First-principles data

Task: estimate the r2SCAN result for a (101̄)-oriented surface of MnVTe₃ [P2₁/m].
Answer: work function 5.04 eV

Task: estimate the r2SCAN result for a (100)-oriented surface of In₄SeS₅ [Pmmn].
Answer: surface energy 0.35 J/m²

Task: estimate the r²SCAN+rVV10 result for Cu₂C₃N₆H₆Br₂ [P2₁/m].
Answer: energy of formation -0.26 eV per atom

Task: estimate the r2SCAN result for Th₄Ni₂C₅ [Pmmm].
Answer: net moment 0.00 μB per atom

Q: What does r2SCAN give for a (112)-oriented surface of Sc₅Bi₄Se [I4/mmm]?
A: The surface energy is 0.55 J/m².

Q: What does r²SCAN+rVV10 give for SrGeSe2 [Pmc21]?
A: The net moment is 0.00 μB per atom.

Task: estimate the r²SCAN+rVV10 result for CdAlSbTe [R3m].
Answer: volume 31.6 Å³ per atom

Task: estimate the r2SCAN result for the (110) surface of La4AuIn12 [Im-3m].
Answer: surface energy 0.80 J/m²